First-principles data

Compound, Functional, Remark, Electron barrier height [eV], Hole barrier height [eV]
monolayer WSSe (Se side down) on Ni(100), r2SCAN+rVV10 with HSE06 band edges, "this method failed a lab check: a barrier's change between two contacts, against spectra", 0.992, 0.938
interface between C49-TiSi2 and GaP(110), r2SCAN with HSE06 band edges, this method failed a lab check: a barrier's change between two contacts on one III–V crystal; this method failed a lab check: a barrier's change between two nitrides or other such compounds on Si or Ge, 1.23, 1.00
interface between Nb3Au2 and Cd2SeTe(001), r2SCAN with HSE06 band edges, this method failed its lab check, 0.04, 1.05
Fm-3m LaP(100) with a Pnma Cr3C2(001) overlayer, r2SCAN+rVV10 with HSE06 band edges, this method failed a lab check: a barrier's change between two metals on one substrate, -0.47, 0.54